First-principles data

With r2SCAN, we obtain for a nitrogen-on-silicon antisite defect in β-trisilicon tetranitride (charge +1, atom: N with 4 N at 1.51 to 1.54 Å, part of the defect) a ground-state Bader charge of N of 0.21 e.